Computed values

According to PBEsol, the manganese aluminum silicide Mn4Al3Si (P4/mmm) has an elastic stiffness constant C13 of 161.3 GPa, an elastic stiffness constant C33 of 194.3 GPa, an elastic stiffness constant C44 of 132.3 GPa, a largest on-site spin moment of 1.936 μ_B, a polycrystalline Poisson's ratio ν (Hill average) of 0.317 and a longitudinal sound velocity v_l (polycrystalline) of 6.942 km/s.

According to HSE06, BaAuSn intermetallic (P-6m2) has an elastic stiffness constant C13 of 31.89 GPa, an elastic stiffness constant C33 of 33.47 GPa, an elastic stiffness constant C44 of 26.21 GPa, a polycrystalline Poisson's ratio ν (Hill average) of 0.271, a longitudinal sound velocity v_l (polycrystalline) of 2.920 km/s and a transverse wave speed c_T in a polycrystalline solid of 1.636 km/s.

According to PBEsol, Cd3S6Se2Zn5 (P3m1) has an elastic stiffness constant C13 of 44.37 GPa, an elastic stiffness constant C33 of 126.2 GPa, an elastic stiffness constant C44 of 18.91 GPa, a polycrystalline Poisson's ratio ν (Hill average) of 0.340, a longitudinal sound velocity v_l (polycrystalline) of 4.531 km/s and a transverse wave speed c_T in a polycrystalline solid of 2.232 km/s.

At the PBEsol+U level, the beryllium mercury zinc telluride Be2HgZnTe4 (P3m1) shows an elastic stiffness constant C13 of 29.40 GPa, an elastic stiffness constant C33 of 116.8 GPa, an elastic stiffness constant C44 of 19.44 GPa, a polycrystalline Poisson's ratio ν (Hill average) of 0.294, a longitudinal sound velocity v_l (polycrystalline) of 3.646 km/s and a transverse wave speed c_T in a polycrystalline solid of 1.970 km/s.

According to PBEsol, the sodium strontium lithium chloride NaSr2LiCl6 (R3) has an elastic stiffness constant C13 of 14.68 GPa, an elastic stiffness constant C33 of 26.01 GPa, an elastic stiffness constant C44 of 11.65 GPa, a polycrystalline Poisson's ratio ν (Hill average) of 0.308, a longitudinal sound velocity v_l (polycrystalline) of 3.576 km/s and a transverse wave speed c_T in a polycrystalline solid of 1.884 km/s.

According to PBEsol, the potassium magnesium antimonide KMg4Sb3 (R-3m) has an elastic stiffness constant C13 of 12.62 GPa, an elastic stiffness constant C33 of 41.76 GPa, an elastic stiffness constant C44 of 17.92 GPa, a polycrystalline Poisson's ratio ν (Hill average) of 0.233, a longitudinal sound velocity v_l (polycrystalline) of 3.961 km/s and a transverse wave speed c_T in a polycrystalline solid of 2.337 km/s.

According to HSE06, the cobalt aluminum silicide Co2AlSi (P4/mmm) has an elastic stiffness constant C13 of 143.0 GPa, an elastic stiffness constant C33 of 334.8 GPa, an elastic stiffness constant C44 of 131.7 GPa, a largest on-site spin moment of 0.928 μ_B, a polycrystalline Poisson's ratio ν (Hill average) of 0.261 and a longitudinal sound velocity v_l (polycrystalline) of 7.429 km/s.

According to rVV10, AsPS6Sr2 (R3) has an elastic stiffness constant C13 of 11.70 GPa, an elastic stiffness constant C33 of 28.79 GPa, an elastic stiffness constant C44 of 3.14 GPa and a polycrystalline Poisson's ratio ν (Hill average) of 0.370.